Computed values

| formula | space group | system | method | remark | result |
|---|---|---|---|---|---|
| In4PAs2Sb | Pm | -1.5% biaxial strain in the (001) plane | GGA-PBEsol | - | lattice constant a 7.416 Å; b 4.276 Å; unit-cell edge length c 7.592 Å; mass density 5.559 g/cc; average distance from each atom to its closest neighbor 2.607 Å; minimum first-shell coordination distance d_min of P 2.548 Å |
| YScAl₂N₄ | Cm, monoclinic | - | SevenNet-0 (machine-learned potential) | - | enthalpy of formation -1.4 eV atom⁻¹ |
| SnSi2CGe2 | Imm2 | +1.2% biaxial strain in the (001) plane | GGA-PBEsol | - | maximum distance from Si to its first-shell neighbors 2.363 Å; strain along the (001) plane normal -1.075 % |
| SbGaSe2Te | - | sheet, -0.5% biaxial strain in its plane | PW91 | doubtful | ionization energy 4.5 eV |
| SrCd | Pm3̄m, cubic | - | r²SCAN | without LO-TO splitting | highest phonon wavenumber at q = 0 (without LO–TO splitting) 103 cm⁻¹ |
| CrFeCoSi | F4̄3m, cubic | under an applied pressure of 5 GPa | GGA-PBE | - | electronic density of states near the Fermi level (within about 0.2 eV) 0.853 states/eV per atom; mean magnitude of the group velocity on the Fermi surface 1.687 10⁵ m/s; spin polarization near EF 28.81 %; maximum spin magnetic moment on a single atom 2.276 Bohr magnetons |
| Ir₂Cu₃Al₃ | P6̄m2, hexagonal | under an applied pressure of 8 GPa | MACE-MPA-0 (machine-learned potential) | - | V/N 14 Å³ per atom |
| wurtzite gallium monoarsenide | - | - | DFT-LDA | - | lowest ω_opt(Γ) (< 0 if imaginary) 57.06 cm⁻¹ |